Calculated properties

Ta2Ti3C4 (P-3m1) was studied in phonons alone in r²SCAN, at 300 K, where its electron mean free path λ at 300 K (r2SCAN) equals 11.9 nm.

Within phonons alone in r²SCAN, at 300 K, AlSm2Ge6 (C2/m) is found to have an electron mean free path λ at 300 K (r2SCAN) of 8.9 nm.